First-principles data

RPBE//rev-vdW-DF2 predicts that the fragmentation of surface-bound Mo(HCl)(NH)Cl into surface-bound Mo(NH)Cl and HCl on the (001) face of beta-Mo2N terminated by molybdenum and nitrogen (remark: only an estimate, as no saddle converged; the top lies below the separated reactants or products) has an E_a from the adsorbed reactant of -0.09 eV.